Calculated properties

Within r²SCAN, a neutral vacant nickel site (site 3 of 4) in Hf2PdNi9 (P4/mmm, #123) (48 atoms per supercell, pure elements as reference) is found to have an E_form of 1.5 eV. Within PBEsol, a neutral vacant selenium site (next to 2 Au, 2 Ba and 2 Gd) in BaGdAuSe3 (Cmcm, #63) (36 atoms per supercell, pure elements as reference) is found to have an E_form of 1.9 eV. A neutral native lanthanum interstitial in La2Ta2O5Se2 (I4/mmm, #139) (33 atoms per supercell, pure elements as reference) was studied in r²SCAN, where its E_form equals -1.3 eV. Within HSE06, a neutral native zinc interstitial in Mg3Cd3Zn2S8 (P-4, #81) (32 atoms per supercell, pure elements as reference) (remark: doubtful: it includes the strain energy of another functional's geometry) is found to have an E_form of 3.1 eV. Within HSE06, a neutral vacant aluminum site (site 1 of 2) in Ba2Al3 (P-1, #2) (30-atom host supercell, Ba-rich regime) (remark: doubtful: it includes the strain energy of another functional's geometry) is found to have an E_form of 0.6 eV. A neutral vacant selenium site (site 1 of 3) in V2Se3 (C2/m, #12) (30-atom host supercell, V-rich regime) was studied in rVV10, where its E_form equals 1.9 eV. A neutral Pt-on-Ta antisite in TaPtAl (F-43m) (24-atom cell, from the pure elements) was studied in MACE-MPA-0 (machine-learned potential), where its E_form equals 0.2 eV. A neutral K vacancy (site 1 of 2) in K3HfNb2O9 (P-3m1) (30-atom cell, from the pure elements) was studied in PET-MAD-S 1.6 (machine-learned potential), where its E_form equals 5.2 eV. A neutral vacant lanthanum site in LaSc2Ga2 (I4/mmm, #139) (25 atoms per supercell, pure elements as reference) was studied in r2SCAN+rVV10+SOC (remark: doubtful: it includes the strain energy of another functional's geometry), where its E_form equals 4.8 eV. Within LDA, a neutral zinc-on-gallium antisite in Zn3GaAlN4 (Cc, #9) (36 atoms per supercell, pure elements as reference) (remark: doubtful: it includes the strain energy of another functional's geometry) is found to have an E_form of 2.0 eV. Within PET-MAD-S 1.6 (machine-learned potential), a neutral Ga vacancy (site 3 of 6) in Ga6N5Sb (Pm) (24-atom cell, from the pure elements) is found to have an E_form of -0.1 eV. Within r²SCAN, a neutral Pd-on-Ni antisite in a sheet of TaPdNiTe3 (36-atom cell, from the pure elements) (remark: doubtful: it includes the strain energy of another functional's geometry) is found to have an E_form of 0.2 eV. Within PET-OMAD-S (machine-learned potential), a neutral germanium-on-carbon antisite in Sc4InGeC2 (P-6m2, #187) (32 atoms per supercell, pure elements as reference) is found to have an E_form of 2.0 eV. Within SevenNet-l3i5 (machine-learned potential), a neutral Th vacancy (next to 1 N and 3 O) in Th2NAsO (P3m1) (30-atom cell, from the pure elements) is found to have an E_form of 6.3 eV. A neutral vacant gallium site (site 3 of 3) in Ga3BN2As2 (Cm, #8) (32 atoms per supercell, pure elements as reference) was studied in HSE06 (remark: doubtful: it includes the strain energy of another functional's geometry), where its E_form equals 1.3 eV. A neutral vacant hafnium site in HfTiSb (P4/nmm, #129) (24 atoms per supercell, pure elements as reference) was studied in PBEsol, where its E_form equals 2.0 eV. Neutral hydrogen in an interstitial position in Cs2MnF2Cl4 (I4/mmm, #139) (36 atoms per supercell, pure elements as reference) was studied in HSE06 (remark: doubtful: it includes the strain energy of another functional's geometry), where its E_form equals 2.2 eV. A neutral Bi vacancy in a sheet of BiRhBr6 (32-atom cell, from the pure elements) was studied in PET-OMat-S (machine-learned potential), where its E_form equals 4.5 eV. Within MACE-MPA-0 (machine-learned potential), a neutral vacant hydrogen site in CeIrAlH2 (P63/mmc, #194) (30 atoms per supercell, pure elements as reference) is found to have an E_form of 0.9 eV. A neutral vacant cadmium site (site 2 of 7) in Cd7HgSe7Te (Cm, #8) (32 atoms per supercell, pure elements as reference) was studied in r2SCAN+SOC (remark: doubtful: it includes the strain energy of another functional's geometry), where its E_form equals 3.5 eV. Within r2SCAN+SOC, a neutral Ba vacancy in BaTeI (C2/m) (30-atom cell, from the pure elements) (remark: doubtful: it includes the strain energy of another functional's geometry) is found to have an E_form of 5.6 eV. Within PBEsol, a neutral Ga-on-In antisite (site 2 of 2) in In3GaN4 (R-3m) (32-atom cell, from the pure elements) is found to have an E_form of -0.3 eV. A neutral iridium-on-gallium antisite in Sr2Ir2GaSi (P4mm, #99) (24 atoms per supercell, pure elements as reference) was studied in HSE06 (remark: doubtful: it includes the strain energy of another functional's geometry), where its E_form equals 2.0 eV. Within HSE06, a neutral vacant nickel site (site 1 of 5) in LaScNi10 (Pmmm, #47) (24 atoms per supercell, pure elements as reference) (remark: doubtful: it includes the strain energy of another functional's geometry) is found to have an E_form of 1.1 eV.